Ge2Si3 [Imm2] by DFT (PBEsol) => a-axis length 3.903 Å, b-axis lattice constant 19.51 Å, length of lattice vector c 5.518 Å, mass per unit volume 3.627 g/cc, average nearest-neighbor distance 2.372 Å